Simulation summary

At the DFT-r2SCAN level, the Σ7 (321)[-111] symmetric tilt grain boundary in bcc W (pulled along its normal at 0 K with the lateral lattice held, 60-site bicrystal 5.5 Å across at its narrowest with boundaries 13 Å apart, 450 eV cutoff, strain counted from the clean bicrystal's length) shows a distance between the W-W neighbours that the load stretches most (at the highest stress) of 3.27 Å, a radius of the largest void, to the nearest nucleus (at the highest stress) of 2.4 Å and a largest lateral slip between neighbouring atoms (at the highest stress) of 0.2 Å.